Computed values

## WSe2 (P63/mmc), 2H polytype, in shear on (0001) along [1-100], other stresses relaxed
r²SCAN+rVV10 results
shortest W-Se distance (among the unstrained crystal's neighbours, at the highest stress): 2.53 Å
longest W-Se distance (among the unstrained crystal's neighbours, at the highest stress): 2.53 Å